According to r2SCAN meta-GGA, the neutral oxygen vacancy (VO) in BiKNa₁₁Nb₃O₁₆ (space group No. 5) (O-rich) has a formation energy E_f of 2.40 eV.
At the r2SCAN meta-GGA level, LiBi3O8 (space group P21/c) shows a magnetic moment per atom of 0.00 Bohr magnetons per atom.
At the r2SCAN meta-GGA level, interstitial H in Ni3Sn4 (space group C2/m) shows a binding energy of an extra hydrogen atom to the host lattice of -0.49 eV, a volume change on inserting one H atom of 4.6 Å^3 and a M_tot(host cell + one H atom) − M_tot(host cell) of 0.00 Bohr magnetons.
At the r2SCAN meta-GGA level, BeCO₃ (space group No. 91) shows a formation energy from the elements of -2.06 eV/atom. Experiment gives BeCO3 (phase not stated) a formation enthalpy of -245 kcal/mol (298.15 K).
According to a learned potential, on slabs that it relaxed and DFT didn't, Pt₂ScZr₂ (space group No. 139) has an area-weighted surface energy of the Wulff shape (MLIP-relaxed slabs, no DFT relaxation) of 1.87 J/m2, a percentage area of the dominant form in the equilibrium habit, from slabs optimised with a machine-learned interatomic potential and not DFT of 56 %, a flatness of the equilibrium crystal shape from slabs relaxed with a machine-learning potential rather than DFT of 1.08, an equilibrium morphology elongation (slabs optimised with an ML potential, not with DFT) of 1 and a Wulff shape sphericity (MLIP-relaxed slabs, no DFT relaxation) of 0.94.
According to r2SCAN+rVV10, CsGaHf₂Si₉Te₂Ti₄ (space group No. 115) has a formation energy from the elements of -0.67 eV/atom.
According to r2SCAN meta-GGA, a (0001)-oriented Se₂Zr surface (space group No. 194) has a surface formation energy of 0.58 J/m2.
According to HSE06 hybrid DFT, CsDyTe₄ (space group No. 125) (remark: 4f levels left out) has a computed band-gap energy of 0.68 eV.